{"compound": "vacant O site in amorphous In–La oxide (In:La = 5:1)", "system": "over 9 sampled electron-trap-capable sites, EC − EF = 0 eV", "method": "HSE06 (relaxed in HSE06)", "remark": "a learned potential made the glass; not checked against measurements", "share of sites whose stable charge is +2 [%]": 89, "share of sites whose stable charge is 0 [%]": 11}
{"compound": "vacant O site in amorphous In–Zn oxide (In:Zn = 5:1)", "system": "over 21 sampled electron-trap-capable sites, EC − EF = 0 eV", "method": "HISS", "remark": "a learned potential made the glass; not checked against measurements", "share of sites whose stable charge is +2 [%]": 67, "share of sites whose stable charge is 0 [%]": 33}
{"compound": "vacant O site in amorphous In–Sn oxide (In:Sn = 5:1)", "system": "over 18 sampled electron-trap-capable sites, EC − EF = 0 eV", "method": "HSE06 hybrid DFT", "remark": "a learned potential made the glass; not checked against measurements", "share of sites whose stable charge is +2 [%]": 100}